| Formula | Case | Theory | Remark | Result |
|---|---|---|---|---|
| non-crystalline InGaZnO4 | Zn atom (bonded to 4 O; 2.76 Å from the defect) at interstitial H (charge +1; as a hydroxyl; nearest metals Ga at 2.5 Å, In at 2.6 Å, In at 2.8 Å, Zn at 2.8 Å and Ga at 2.8 Å) | HSE06 on r²SCAN geometries | such values missed their lab check; a learned potential made the glass | ⁶⁷Zn NQCC (C_Q) -29.4 MHz |
| amorphous In-Ga-Zn oxide (In:Ga:Zn = 4:2:3) | Zn atom (bonded to 5 O; 3.41 Å from the defect) at an O vacancy (charge 0; the missing O was bonded to 2 In and 1 Ga; nearest metals Ga at 1.4 Å, In at 1.8 Å, In at 2.3 Å, Zn at 2.7 Å and Zn at 3.4 Å) | r2SCAN | such values missed their lab check; a learned potential made the glass | ⁶⁷Zn NQCC (C_Q) 19.2 MHz; quadrupole asymmetry parameter η 0.60 |
| amorphous ternary oxide containing indium and zinc in a mole ratio of 1 to 5 | Zn atom (bonded to 4 O; 3.39 Å from the defect) at interstitial H (charge -1; as a hydroxyl; nearest metals Zn at 2.3 Å, Zn at 2.3 Å, In at 2.5 Å, Zn at 2.6 Å and Zn at 2.6 Å) | LAK on r²SCAN geometries | such values missed their lab check; a learned potential made the glass; it may ionize in a larger cell; metals trap two of the electrons, and in HSE06 such forms are almost never as stable as charge +1; includes a lasting rearrangement of the glass; the sign means little, as η is near 1 | ⁶⁷Zn NQCC (C_Q) 37.1 MHz |
| non-crystalline In–Ga–Zn oxide with [In]:[Ga]:[Zn] = 5:1:6 | Zn atom (bonded to 4 O; 2.97 Å from the defect) at interstitial H (charge +1; as a hydroxyl; nearest metals Zn at 2.4 Å, Zn at 2.6 Å, In at 2.7 Å, In at 2.9 Å and Zn at 3.0 Å) | HSE06 on r²SCAN geometries | such values missed their lab check; a learned potential made the glass | ⁶⁷Zn NQCC (C_Q) 31.5 MHz |